DFT results

With DFT (r2SCAN), we obtain for AlIr (Pm-3m) (in the NiAl lattice) (remark: without LO-TO splitting) a highest Γ-point phonon frequency of 392 cm^-1. Calculations on B4N3P (Pmm2) with GFN1-xTB (tight binding) (remark: without LO-TO splitting) yield a highest Γ-point phonon frequency of 1498 cm^-1. With AM05, we obtain for Mg3SeTe2 (P-3m1) (remark: without LO-TO splitting) a highest Γ-point phonon frequency of 291 cm^-1. With MACE-MPA-0 (machine-learned potential), we obtain for NbTa2W3 (Cmm2) (remark: without LO-TO splitting) a highest Γ-point phonon frequency of 189 cm^-1. With DFT (LDA), we obtain for ordered Mg0.5Hg0.5S (R3m) (remark: without LO-TO splitting) a highest Γ-point phonon frequency of 342 cm^-1. Calculations on wurtzite AlP (P63mc) with vdW-DF-C09 (remark: without LO-TO splitting) yield a highest Γ-point phonon frequency of 435 cm^-1. With DFT-PBEsol, we obtain for BaHF (F-43m) (on the lattice of SrHF) (remark: without LO-TO splitting) a highest Γ-point phonon frequency of 949 cm^-1. With rVV10, we obtain for ordered PbS0.5Se0.5 (P4/nmm) (remark: without LO-TO splitting) a highest Γ-point phonon frequency of 177 cm^-1. With DFT-PBEsol, we obtain for ordered InP0.5As0.25Sb0.25 (P-4m2) (at 2 GPa) (remark: without LO-TO splitting) a highest Γ-point phonon frequency of 313 cm^-1. With DFT (r2SCAN), we obtain for ordered InSe0.25S0.75 (Pm) (remark: doubtful: it relaxed to a cell whose proportions differ from the given one's by over 8%; without LO-TO splitting) a highest Γ-point phonon frequency of 326 cm^-1. With rigid-ion Morse (force field), we obtain for MgZn2O3 (P3m1) (-3% biaxial strain in the (0001) plane) (remark: without LO-TO splitting) a highest Γ-point phonon frequency of 732 cm^-1. With MACE-MPA-0 (machine-learned potential), we obtain for Al2CoRh (P4/mmm) (+0.75% uniaxial deformation along [100]) (remark: without LO-TO splitting) a highest Γ-point phonon frequency of 349 cm^-1.